LaMnFeS4 (space group I222) by r2SCAN → formation enthalpy -1.38 eV atom⁻¹
CoMn2Sn (space group Pmm2) by PBE → formation enthalpy 0.11 eV atom⁻¹
F2HLa (space group Fm-3m), no spin by PBE → formation enthalpy -2.77 eV atom⁻¹
Ba3Nb2O9Ra (space group P3) by PBEsol → formation enthalpy -2.92 eV atom⁻¹
Br7Lu2Rb (space group P21/m) by PBE → formation enthalpy -1.82 eV atom⁻¹
Eu2I2Te (space group P-3m1) by r²SCAN+rVV10 → formation enthalpy -1.89 eV atom⁻¹
Na4NiO4 (space group P-1) by r2SCAN → formation enthalpy -1.35 eV atom⁻¹
Nb2SnB2 (space group P-6m2) by PBE → formation enthalpy -0.54 eV atom⁻¹
CoH3Hf (space group Cmcm) by PBE → formation enthalpy -0.37 eV atom⁻¹
Mn2Ta2O9 (space group P1) by r²SCAN+U → formation enthalpy -2.54 eV atom⁻¹
CaPb3Se4 (space group Pm-3m) by r²SCAN+rVV10 → formation enthalpy -1.07 eV atom⁻¹
Co2NiSiTa2 (space group Ama2) by r2SCAN → formation enthalpy -0.43 eV atom⁻¹